r2SCAN+U predicts that KFe(SO4)2 (P-3) has an electron effective mass mn* (density of states) of 15 m_0, a conduction band effective density of states Nc at room temperature of 1.5e+21 per cm³, a spacing of the two lowest conduction bands in the spin channel of the CBM of 0.00 eV, an effective mass (holes) of 6.5 m_0, a valence band DOS mass of 7.3 m_0 and a VB effective density of states at room temperature of 5e+20 per cm³.

r2SCAN predicts that Ga2GeSe4 (Cccm) has an electron effective mass mn* (density of states) of 1.1 m_0, a conduction band effective density of states Nc at room temperature of 3e+19 per cm³, an energy separation between the two lowest conduction bands of 0.00 eV, an effective mass (holes) of 0.66 m_0, a valence band DOS mass of 1.2 m_0 and a VB effective density of states at room temperature of 3.3e+19 per cm³.

r2SCAN gives Ca2ZnAsP (Cmc2_1) an electron effective mass mn* (density of states) of 0.55 m_0, a conduction band effective density of states Nc at room temperature of 1e+19 per cm³, an energy separation between the two lowest conduction bands of 0.96 eV, an effective mass (holes) of 0.48 m_0, a valence band DOS mass of 0.56 m_0 and a VB effective density of states at room temperature of 1e+19 per cm³.

r2SCAN gives Ca11(CN2)2N6 (P42/mnm) an electron effective mass mn* (density of states) of 0.56 m_0, a conduction band effective density of states Nc at room temperature of 1.1e+19 per cm³, an energy separation between the two lowest conduction bands of 0.33 eV, an effective mass (holes) of 2.1 m_0, a valence band DOS mass of 3.7 m_0 and a VB effective density of states at room temperature of 1.8e+20 per cm³.

r2SCAN+rVV10 predicts that C14H12O8S (P-1) has an electron effective mass mn* (density of states) of 3.8 m_0, a conduction band effective density of states Nc at room temperature of 1.9e+20 per cm³, an energy separation between the two lowest conduction bands of 0.53 eV, an effective mass (holes) of 6.2 m_0, a valence band DOS mass of 5.0 m_0 and a VB effective density of states at room temperature of 2.8e+20 per cm³.

r2SCAN+rVV10 gives Ba3AlAs3 (Pnma) an electron effective mass mn* (density of states) of 0.50 m_0, a conduction band effective density of states Nc at room temperature of 9e+18 per cm³, an energy separation between the two lowest conduction bands of 0.19 eV, an effective mass (holes) of 1.1 m_0, a valence band DOS mass of 2.6 m_0 and a VB effective density of states at room temperature of 1e+20 per cm³.

r2SCAN+U predicts that CrVF6 (R-3) has an electron effective mass mn* (density of states) of 25 m_0, a conduction band effective density of states Nc at room temperature of 3.1e+21 per cm³, a spacing of the two lowest conduction bands in the spin channel of the CBM of 0.66 eV, an energy offset to the CBM of the other spin channel of 1.09 eV, an effective mass (holes) of 17 m_0 and a valence band DOS mass of 22 m_0.

r2SCAN+rVV10 gives WMoSe2S2 (P-6m2) an electron effective mass mn* (density of states) of 2.0 m_0, a conduction band effective density of states Nc at room temperature of 6.9e+19 per cm³, an energy separation between the two lowest conduction bands of 1.30 eV, an effective mass (holes) of 0.81 m_0, a valence band DOS mass of 0.87 m_0 and a VB effective density of states at room temperature of 2e+19 per cm³.

r2SCAN predicts that Ir3Si7 (Im-3m) has an electron effective mass mn* (density of states) of 0.50 m_0, a conduction band effective density of states Nc at room temperature of 8.8e+18 per cm³, an energy separation between the two lowest conduction bands of 0.57 eV, an effective mass (holes) of 0.35 m_0, a valence band DOS mass of 1.8 m_0 and a VB effective density of states at room temperature of 6.1e+19 per cm³.

r2SCAN predicts that MgTa2O6 (Pbcn) has an electron effective mass mn* (density of states) of 4.7 m_0, a conduction band effective density of states Nc at room temperature of 2.5e+20 per cm³, an energy separation between the two lowest conduction bands of 0.00 eV, an effective mass (holes) of 4.5 m_0, a valence band DOS mass of 5.5 m_0 and a VB effective density of states at room temperature of 3.2e+20 per cm³.

r2SCAN+rVV10 gives SrSnGe2S6 (C2/c) an electron effective mass mn* (density of states) of 1.6 m_0, a conduction band effective density of states Nc at room temperature of 5.2e+19 per cm³, an energy separation between the two lowest conduction bands of 0.10 eV, an effective mass (holes) of 1.6 m_0, a valence band DOS mass of 3.4 m_0 and a VB effective density of states at room temperature of 1.6e+20 per cm³.

r2SCAN predicts that NaBe2F5 (C2) has an electron effective mass mn* (density of states) of 0.67 m_0, a conduction band effective density of states Nc at room temperature of 1.4e+19 per cm³, an energy separation between the two lowest conduction bands of 3.93 eV, an effective mass (holes) of 6.1 m_0, a valence band DOS mass of 8.4 m_0 and a VB effective density of states at room temperature of 6.1e+20 per cm³.

r2SCAN+rVV10 gives C10H12Cl2CuO6 (C2/c) an electron effective mass mn* (density of states) of 5.9 m_0, a conduction band effective density of states Nc at room temperature of 3.6e+20 per cm³, a spacing of the two lowest conduction bands in the spin channel of the CBM of 0.00 eV, an effective mass (holes) of 23 m_0, a valence band DOS mass of 9.7 m_0 and a VB effective density of states at room temperature of 7.5e+20 per cm³.

r2SCAN+rVV10 gives RbBaInP2 (C2/m) an electron effective mass mn* (density of states) of 0.23 m_0, a conduction band effective density of states Nc at room temperature of 2.7e+18 per cm³, an energy separation between the two lowest conduction bands of 0.60 eV, an effective mass (holes) of 0.59 m_0, a valence band DOS mass of 1.8 m_0 and a VB effective density of states at room temperature of 6.2e+19 per cm³.

r2SCAN+rVV10 gives patrónite (VS4) an electron effective mass mn* (density of states) of 7.6 m_0, a conduction band effective density of states Nc at room temperature of 5.3e+20 per cm³, a spacing of the two lowest conduction bands in the spin channel of the CBM of 0.00 eV, an effective mass (holes) of 2.4 m_0, a valence band DOS mass of 3.9 m_0 and a VB effective density of states at room temperature of 2e+20 per cm³.

r2SCAN+U gives FeV2O6 (P1) an electron effective mass mn* (density of states) of 5.3 m_0, a conduction band effective density of states Nc at room temperature of 3e+20 per cm³, a spacing of the two lowest conduction bands in the spin channel of the CBM of 0.14 eV, an effective mass (holes) of 6.1 m_0, a valence band DOS mass of 4.8 m_0 and a VB effective density of states at room temperature of 2.6e+20 per cm³.

r2SCAN+rVV10 gives Sn2Sb2Te4S (P-3m1) an electron effective mass mn* (density of states) of 0.19 m_0, a conduction band effective density of states Nc at room temperature of 2.1e+18 per cm³, an energy separation between the two lowest conduction bands of 0.21 eV, an effective mass (holes) of 0.10 m_0, a valence band DOS mass of 0.095 m_0 and a VB effective density of states at room temperature of 7.3e+17 per cm³.

r2SCAN+rVV10 predicts that Ca3HgBr8 (R-3m) has an electron effective mass mn* (density of states) of 0.42 m_0, a conduction band effective density of states Nc at room temperature of 6.9e+18 per cm³, an energy separation between the two lowest conduction bands of 2.76 eV, an effective mass (holes) of 2.0 m_0, a valence band DOS mass of 7.0 m_0 and a VB effective density of states at room temperature of 4.7e+20 per cm³.

r2SCAN+U gives NaCo(SO4)2 (C2/m) an electron effective mass mn* (density of states) of 7.7 m_0, a conduction band effective density of states Nc at room temperature of 5.4e+20 per cm³, a spacing of the two lowest conduction bands in the spin channel of the CBM of 0.51 eV, an effective mass (holes) of 3.7 m_0, a valence band DOS mass of 5.3 m_0 and a VB effective density of states at room temperature of 3.1e+20 per cm³.

r2SCAN+U predicts that Cs7Ni4F15 (P21/c) has an electron effective mass mn* (density of states) of 21 m_0, a conduction band effective density of states Nc at room temperature of 2.5e+21 per cm³, a spacing of the two lowest conduction bands in the spin channel of the CBM of 0.00 eV, a valence band DOS mass of 29 m_0, a VB effective density of states at room temperature of 3.8e+21 per cm³ and a splitting between the top valence band and the next same-spin band of 0.00 eV.

r2SCAN gives Rb3Ta(O2)4 (I-42m) an electron effective mass mn* (density of states) of 2.5 m_0, a conduction band effective density of states Nc at room temperature of 1e+20 per cm³, an energy separation between the two lowest conduction bands of 0.13 eV, an effective mass (holes) of 6.9 m_0, a valence band DOS mass of 10 m_0 and a VB effective density of states at room temperature of 8.1e+20 per cm³.

r2SCAN predicts that AcPuN3 (C2/m) has an electron effective mass mn* (density of states) of 4.7 m_0, a conduction band effective density of states Nc at room temperature of 2.5e+20 per cm³, a spacing of the two lowest conduction bands in the spin channel of the CBM of 0.05 eV, an effective mass (holes) of 2.9 m_0, a valence band DOS mass of 5.8 m_0 and a VB effective density of states at room temperature of 3.5e+20 per cm³.

r2SCAN predicts that Cd2MnS3 (Cm) has an electron effective mass mn* (density of states) of 0.24 m_0, a conduction band effective density of states Nc at room temperature of 2.9e+18 per cm³, a spacing of the two lowest conduction bands in the spin channel of the CBM of 0.90 eV, an effective mass (holes) of 2.4 m_0, a valence band DOS mass of 4.4 m_0 and a VB effective density of states at room temperature of 2.3e+20 per cm³.

r2SCAN gives Li2ThP2 (P-3m1) an electron effective mass mn* (density of states) of 2.2 m_0, a conduction band effective density of states Nc at room temperature of 8.4e+19 per cm³, an energy separation between the two lowest conduction bands of 0.99 eV, an effective mass (holes) of 0.87 m_0, a valence band DOS mass of 2.3 m_0 and a VB effective density of states at room temperature of 8.9e+19 per cm³.